Calculated properties

GGA-PBEsol predicts that polar orthorhombic (Pca21) HfO2 with In on 6.25% of the cation sites and compensating vacancies on 1.56% of the O sites (+2% biaxially strained (001) film, disorder represented by a single Hf30In2O63 SQS, concerted polarization flip via Pbcm as the oxygens pass between cations from one side of their plane to the other) (remark: the same calculation in r2SCAN+rVV10 missed its lab check; real films switch at far lower fields) has an ideal coercive field from the steepest point of the switching energy profile, forward of 19.4 MV/cm and a backward intrinsic coercive field (maximum-slope estimate from the switching path) of 17.0 MV/cm.

r2SCAN meta-GGA predicts that the Ca_Hf–V_O center in monoclinic hafnia (P21/c, monoclinic) (3-fold Hf-coordinated O site, mean distance 2.08 Å, total magnetic moment 1 μB for q = +1 and 0 μB for q = 0) (remark: one charge is never the lowest (negative U); one charge would lose its carrier to a band; such values missed their lab check) has a 1D effective phonon energy ħΩ, charge +1, +1/0 CCD of 18 meV, a reorganisation energy λ for q = 0, starting at the q = +1 equilibrium geometry of 0.94 eV, a Huang–Rhys factor in charge state 0, starting from the geometry of charge state +1 of 25, a 1D effective phonon energy ħΩ, charge 0, +1/0 CCD of 30 meV and a PL FWHM (0 K, electron capture, initial charge +1) of 0.55 eV.

HSE06 hybrid DFT gives Zr on Si's site next to interstitial Li in alpha-quartz SiO2 (P3221) (charge 0, spin 1/2, about C2 symmetry, nucleus: Li with 4 O at 1.82 to 2.00 Å and 1 Si at 2.59 Å, part of the defect, 2.91 Å from the atom with the most spin) a ⁷Li principal hyperfine coupling constant of smallest magnitude of 8.29 MHz, an intermediate-magnitude principal component of the ⁷Li HFC tensor of 8.91 MHz and a largest-magnitude principal component of the ⁷Li HFC tensor of 11.1 MHz.

optB88-vdW//rev-vdW-DF2 gives the reaction Si3H8* → SiH3SiH2* + SiH3* on Si-terminated NiSi2(111) precovered with 5.2 CH2CHCH2 per nm² (1.15 nm² cell) (remark: the same calculation in rev-vdW-DF2 missed its lab check on clean surfaces' barriers; the layer has a lower arrangement that the search missed; the surface itself rearranges; the search may have missed a lower arrangement of the layer; no saddle, and the path may rise further) an apparent barrier along the proposed path, referenced to the gas-phase reactant of 2.29 eV.

transition-state theory on RPBE with r2SCAN+rVV10's prefactor predicts that an individual Ni adatom on Cu(110) at +1.5% (tensile) in-plane biaxial strain (remark: not checked against measurements; the adatom is metastable, as it's lower once it enters or rearranges the surface) has a site-to-site jump frequency per path along the second-easiest direction at 25 °C of 1.1e-11 s⁻¹, a site-to-site jump frequency per path along the second-easiest direction at 100 °C of 6e-07 s⁻¹, a site-to-site jump frequency per path along the second-easiest direction at 250 °C of 0.15 s⁻¹ and a site-to-site jump frequency per path along the second-easiest direction at 400 °C of 140 s⁻¹.

HSE06 on r2SCAN geometries predicts that a Zn atom (bonded to 5 O; to 4 O without the defect; 2.74 Å from the defect) at interstitial H (charge -1; as a hydroxyl; nearest metals Zn at 2.5 Å, Zn at 2.6 Å, Zn at 2.7 Å, Zn at 2.8 Å and Zn at 2.9 Å) in amorphous oxide of Ga and Zn in the atomic ratio 1:5 (remark: such values missed their lab check; a learned potential made the glass; metals trap two of the electrons, and in HSE06 such forms are almost never as stable as charge +1; includes a lasting rearrangement of the glass) has a ⁶⁷Zn quadrupolar coupling constant C_Q of 22.0 MHz.

HSE06 hybrid DFT predicts that the point defect Fe_La in hexagonal lanthana (P-3m1, trigonal) (charge +3, spin 2, about C1 symmetry, nucleus: O with 1 Fe at 1.71 Å and 3 La at 2.63 to 2.87 Å, 1.71 Å from the atom with the most spin) (remark: this charge is never the stable one; a lower, rearranged state exists) has a PAW-sphere p spin population of the atom of 0.100 electrons.

binary-encounter-Bethe (BEB) theory on G0W0 levels//ωB97X-D3(BJ) gives gaseous SiF3I (name: trifluoroiodosilane) (remark: not checked against measurements) an energy of the electron-impact ionisation cross-section maximum of 83 eV.

LAK on r2SCAN geometries gives an O atom (bonded to 1 Ga and 3 Zn; 3.09 Å from the defect) at an O vacancy (charge 0; the missing O was bonded to 1 Ga and 3 Zn; nearest metals Zn at 1.5 Å, Ga at 2.2 Å, Zn at 2.4 Å, Zn at 2.6 Å and Ga at 3.1 Å) in amorphous In-Ga-Zn oxide (In:Ga:Zn = 1:3:6) (remark: such values missed their lab check; a learned potential made the glass; it may ionize in a larger cell) a C_Q (e²qQ/h) of ¹⁷O of 3.70 MHz.

ωB97M-V//ωB97X-D3(BJ) predicts that the reactant complex of the gas-phase ligand exchange TaH3Cp2 + AlCl3 → TaH2Cp2Cl + AlHCl2 (calculated as a singlet) (remark: not checked against measurements) has a ΔH(298 K) relative to separated reactants of -130.9 kJ/mol.

r2SCAN meta-GGA gives the point defect Mn_Ru in ruthenium monosilicide (Pm-3m, cubic) a Bader charge on Mn of -0.02 e, a magnetic moment on the Mn atom of 0 Bohr magnetons, a relaxation volume ΔV_rel of -4.0 Å^3, a shortest manganese-silicon distance of 2.45 Å and a shortest manganese-ruthenium distance of 2.92 Å.

LAK on r2SCAN geometries gives a Ga atom (bonded to 4 O; 3.80 Å from the defect) at an O vacancy holding one H (charge -1; as H on metal; the missing O was bonded to 2 Ga and 1 Zn; nearest metals Ga at 1.5 Å, Ga at 1.6 Å, Zn at 2.0 Å, Ga at 3.5 Å and Zn at 3.5 Å) in amorphous phase of In-Ga-Zn-O with 1:3:2 cation stoichiometry (remark: such values missed their lab check; a learned potential made the glass; metals trap two of the electrons, and in HSE06 such forms are almost never as stable as charge +1) a quadrupole interaction constant C_Q of the ⁷¹Ga nucleus of -14.7 MHz.

harmonic transition-state theory on RPBE//rev-vdW-DF2 predicts that the reaction Ni(acac)2* → Ni(acac)* + acac* on Al/Ni-terminated NiAl(110) precovered with 4.9 C2H5 per nm² (1.64 nm² cell, acac: acetylacetonate) (remark: the layer rearranges into a higher form than its reference, and a lower one may exist; getting through the layer probably has a higher barrier; DFT didn't follow the whole path; may be too fast, as any rise to the separated fragments isn't counted) has a log10 of the reactive sticking probability at 300 °C, assuming no blocking by the layer of -31.9.

r2SCAN meta-GGA predicts that In substituted at the Zr position in non-crystalline Cu50Zr50 (avg. over sites) (remark: not checked against measurements; a learned potential made the glass; only 1 site gave a value; sites were chosen for an easy hop of the host's atom) has an attractive interaction energy with a neighbouring Zr vacancy (negative if repulsive) of 0.08 eV and a barrier to jump into a neighbouring Zr vacancy of 0.48 eV.

binary-encounter-Bethe (BEB) theory on G0W0 levels//ωB97X-D3(BJ) predicts that gaseous Ge(SH) (name: (sulfanyl)germanium) (remark: not checked against measurements) has a total ionization cross section at an incident electron energy of 50 eV of 8.76 Å², a total ionization cross section at an incident electron energy of 70 eV of 8.52 Å², a total ionization cross section at an incident electron energy of 100 eV of 7.72 Å², a total ionization cross section at an incident electron energy of 200 eV of 5.53 Å², a total ionization cross section at an incident electron energy of 500 eV of 3.00 Å² and a total ionization cross section at an incident electron energy of 1000 eV of 1.76 Å².

ωB97M-V/SMD//B3LYP-D4 predicts that HCl-mediated Sc–N bond scission in the ScN model cluster Sc(OH)F(H2O)-NHSc(OH)2(H2O) in water (route starting with metal binding of the new group, in 1 M pre-associated etchant with 3 extra explicit solvent waters) (remark: this method missed its lab check; the change with temperature is unreliable; the metal has fewer neighbors than in many solids, so may react far more easily than its film; the metal may hold too few waters; ωB97M-V's barriers on metals are below measured ones; forms with a further bridge, which can be much lower, were left out) has a Gibbs free energy barrier at 80 °C (largest rise from the reactants or any preceding minimum) of 55.5 kJ/mol and a log10(k_Eyring/s⁻¹) per bond at 80 °C with 1 mol/L pre-associated etchant of 4.7.

transition-state theory on r2SCAN+rVV10 predicts that the etch step (*Ge)2(*GeF)GeF + H2O(g) → (*Ge)2GeF(OH) + *GeHF (H2O breaking the Ge-Ge dimer bond) on (100) germanium with a 2×1 dimer reconstruction and every dimer atom singly F-terminated (periodic slab with a lateral area of 1.28 nm²) (remark: this method missed its lab check on barriers) has a log10(r/s⁻¹) for barrier crossing per vacant site from the gas at 1 Torr and 250 °C of 2.1, a log10(r/s⁻¹) for barrier crossing per vacant site from the gas at 1 Torr and 600 °C of 2.3, a log10 of the rate constant in s⁻¹ for passage from the adsorbed state through the TS at 25 °C of 0.7, a log10 of the rate constant in s⁻¹ for passage from the adsorbed state through the TS at 250 °C of 5.7 and a log10 of the rate constant in s⁻¹ for passage from the adsorbed state through the TS at 600 °C of 8.4.

HSE06 ΔSCF on r2SCAN+rVV10 geometries predicts that a surface Zn atom (bonded to 4 O, and to O of the adsorbate; 1.4 Å below the adsorbate-free surface's top heavy atom) beside reacted acetic acid (split into C2H3O2 (on Zn) and H (on O)) on hydroxylated wurtzite-phase ZnO(10-10) carrying 3.0 terminal and 3.0 bridging OH with 3.0 co-adsorbed H2O per nm² (adsorbed at a surface density of 0.75 × 10¹⁴ per cm²) (remark: its calibration, in a metal, may not carry over; other products may be lower) has a Zn 2p3/2 core-level binding energy (CLBE, from the surface's pre-adsorption vacuum level, aligned to one measured peak) of 1026.29 eV.

HSE06 hybrid DFT predicts that the point defect Sc_Zn in sphalerite zinc telluride (spin magnetic moments of 0 and 1 μB in charge states +1 and 0, respectively) (remark: such values missed their lab check) has a reorganisation energy λ for q = +1, starting at the q = 0 equilibrium geometry of 0.18 eV, a Huang–Rhys factor in charge state +1, starting from the geometry of charge state 0 of 10, a 1D effective phonon energy ħΩ, charge +1, +1/0 CCD of 16 meV, a reorganisation energy λ for q = 0, starting at the q = +1 equilibrium geometry of 0.18 eV, a Huang–Rhys factor in charge state 0, starting from the geometry of charge state +1 of 10 and a 1D effective phonon energy ħΩ, charge 0, +1/0 CCD of 16 meV.

ωB97M-V/SMD//B3LYP-D4 gives the reaction of the F⁻ anion with Si(OH)2F–OSi(OH)3 (model compound for SiO2) that cleaves the Si–O linkage in water (A-type (associative) path, +1 explicit H2O, 1 M etchant) (remark: this method missed its lab check; with so few waters the separated reactants lie too high, so the etchant seems too reactive) a reactant-complex free energy at 25 °C, referenced to the free reactants of -39.7 kJ/mol, a Gibbs free energy of the first transition state (Si-F bond formation) relative to the separated reactants at 25 °C of -25.0 kJ/mol, a ΔG(INT) vs. separated reactants (adduct, 25 °C) of -48.4 kJ/mol, a ΔG of TS2 vs. separated reactants (Si–O cleavage, 25 °C) of 18.4 kJ/mol and a Gibbs energy ΔG of the post-reactive complex relative to the reactants at infinite separation (25 °C) of -42.6 kJ/mol.

RPBE on r2SCAN geometries predicts that the point defect Pt_N in tungsten mononitride (Pm-3m, cubic) (remark: not checked against measurements) has a heat of solution of platinum (references: bulk Pt, N2) of 3.66 eV.

rev-vdW-DF2 predicts that an ordered monolayer of the amine C10H6F17N (R-NH2 → RNH2*, R = 1H,1H,2H,2H-perfluorodecyl) on bare Re(0001) (3.81 molecules per nm², 1 per cell) (remark: this kind of calculation missed its lab check; such changes were mostly too negative) has a work function shift relative to the uncoated surface of -1.46 eV.

B3LYP-D4/C-PCM predicts that the third transition state in the aqueous cleavage of the Si-N bond of Si(OH)3-NHSi(CH3)3 (a cluster model of SiCN) by water (helped by H3PO4) (3 further explicit waters, etchant at 1 mol/L, associative path; at this point: Si-N breaks) has a Si–N distance to the leaving group of 2.662 Å and an imag. freq. (abs. value) of 49 cm⁻¹.

optB86b-vdW on r2SCAN geometries predicts that vacancy-mediated Ti diffusion in aluminum (Fm-3m, cubic) (on the Al sublattice, in a pair with one Al vacancy) (remark: not checked against measurements) has a 3D migration barrier of 1.50 eV, a highest transition-state energy among the impurity hops, referenced to the ground-state impurity–vacancy complex of 1.50 eV and an Eb(solute–vacancy), with Eb > 0 for attraction of 0.06 eV.

BEEF-vdW on rescaled rev-vdW-DF2 geometries gives S(ads) on the Pd (100) facet (S areal density 1.6 nm⁻², minimum-energy site) (remark: the same calculation in rev-vdW-DF2 missed its lab check on pure metals) a sulfur chemisorption energy (gas reference: H2S minus H2, exothermic negative) of -2.06 eV.

transition-state theory on rev-vdW-DF2//r2SCAN+rVV10 gives the reaction O-SiH3* + H2O → O-SiH2(OH)* + H2 (co-reactant's ligand exchange; following O-H* + SiH3(NiPr2) → O-SiH3* + HNiPr2; the grafted Si is bonded to one O of the surface) on hydroxylated α-Al2O3(0001) with 15.3 bridging OH per nm² (periodic cell with a 1.37 nm² cross section) (remark: r2SCAN+rVV10 missed its lab check on barriers) a log10(r/s⁻¹) per free site from the gas at 1 Torr and 100 °C of -11.2, a log10(r/s⁻¹) per free site from the gas at 1 Torr and 200 °C of -8.6, a log10(r/s⁻¹) per free site from the gas at 1 Torr and 300 °C of -6.9, a log10(r/s⁻¹) per free site from the gas at 1 Torr and 400 °C of -5.8, a lg(k/s⁻¹) for passage over the barrier from the adsorbed state at 100 °C of -8.7 and a lg(k/s⁻¹) for passage over the barrier from the adsorbed state at 200 °C of -4.5.

r2SCAN meta-GGA predicts that Ga vacancy near the pseudomorphic Al0.25Ga0.75N/GaN(0001) interface (4.2 Å into the Al0.25Ga0.75N from interface 1, the Ga face, (0001), of GaN against Al0.25Ga0.75N) (remark: one site in one model; shallow levels aren't counted; the defect moves or rebonds away from this site) has a q(EF = E_VBM), GaN of 3 e and a thermodynamically stable charge state at EF = E_CBM in GaN of -3 e.

HSE06 on r2SCAN geometries gives an O atom (bonded to 1 In and 2 Ga at 1.83 to 2.07 Å) in amorphous In-Ga oxide (In:Ga = 1:2) (defect-free, quenched sample 7) (remark: such values missed their lab check; a learned potential made the glass) a C_Q (e²qQ/h) of ¹⁷O of 6.16 MHz.

r2SCAN meta-GGA gives an O atom (neighbours Zn at 2.00 Å (which has 4 O), In at 2.12 Å (5 O), In at 2.20 Å (4 O), Zn at 2.27 Å (5 O); 2.88 Å from the defect) at an O vacancy (charge 0; the missing O was bonded to 3 In and 1 Zn; nearest metals Zn at 1.9 Å, In at 1.9 Å, In at 2.1 Å, In at 2.3 Å and Ga at 3.3 Å) in amorphous phase of In-Ga-Zn-O with 2:1:3 cation stoichiometry (remark: not checked against measurements; a learned potential made the glass; with the core hole its sign may differ) an initial-state O 1s core-level shift (CLS) from the mean O binding energy in the defect-free film of -0.22 eV and a defect-induced initial-state shift in the O 1s binding energy of the same atom of 0.22 eV.

DLPNO-CCSD(T)/CBS//B3LYP-D4 plus ωB97M-V/SMD solvation gives the oxidation of the Ge–Si bond in the SiGe cluster model GeH2(SiH3)-SiH3 by H2O2 in aqueous solution (reactants plus 2 explicit H2O, etchant conc. 1 M, multistep oxidative route) (remark: this method missed its lab check; ωB97M-V's barriers for Ge and SiGe are far above those from measured etch rates) a Gibbs free energy barrier at 25 °C (largest rise from the reactants or any preceding minimum) of 142.0 kJ/mol and a log10 of the pseudo-first-order Eyring rate constant per bond in s⁻¹ at 25 °C and 1 mol/L etchant of -12.1.

harmonic transition-state theory on rev-vdW-DF2 gives the reaction Ru(CO)4* → Ru(CO)3* + CO* on Ru(0001) precovered with 9.8 H per nm² (1.02 nm² cell) (remark: this method missed its lab check on clean surfaces' barriers; a ligand is bound by another atom than usual; it may split as it lands; may be too fast, as any rise to the separated fragments isn't counted) a log10(kf/s⁻¹) at 200 °C of 11.6, a log10(kf/s⁻¹) at 300 °C of 11.9 and a log10(kf/s⁻¹) at 400 °C of 12.1.

PBEsol on HSE06+D3(BJ) geometries predicts that an O dangling bond (backed by three Hf) (charge 0; spin moment 1 μB; 2.0 Å into the amorphous HfO2 from the interface; nearest its centre are O at 0.0 Å, Hf at 2.1 Å and Hf at 2.2 Å) in a stack of amorphous HfO2/monolayer MoS2 stack (remark: atoms' shifts narrowly missed their lab check; one small model of the interface; the carrier is trapped on other atoms nearby) has an initial-state Hf 4f binding energy shift due to the defect, for a single atom 3.7 Å from the defect centre of -0.02 eV, an initial-state O 1s binding energy shift due to the defect, for a single atom 3.7 Å from the defect centre of -0.07 eV, a defect-induced O 1s BE shift without final-state effects (one atom 3.8 Å from the defect center, lower signed value of the 2 site types there) of -0.11 eV and a defect-induced initial-state O 1s binding-energy shift for one atom 3.8 Å from the defect center (higher-valued of 2 site types at that distance) of 0.38 eV.